α-AlF3(01-12) at the pentacoordinated surface site, reaction Al(en)* + 3 F* → Al vacancy + AlF3(en)(g) (en = ethylenediamine) at a top Al atom (originally bonded to 5 F), 1.92 nm² slab cell | RPBE//r²SCAN+rVV10 (remark: not checked against measurements) | energy cost of releasing the etch product from the surface into the gas phase: 3.52 eV
interstitial O in amorphous InGaZnO4 of low density (4.75 g/cm³), at a site where it rests at charge 0 as a peroxide ion, with O bonded to Zn at 1.96 Å, Ga at 2.13 Å, and O bonded to Zn at 2.02 Å, In at 2.16 Å | DD-PBE0 (remark: a learned potential made the glass; not checked against measurements, and a related check on crystals missed; a single hole may be bound too weakly; one site in one model) | (0/-) CTL below the CBM: 1.63 eV | (-/2-) CTL below the CBM: 1.47 eV | (0/-) CTL above the VBM: 2.62 eV | (-/2-) CTL above the VBM: 2.79 eV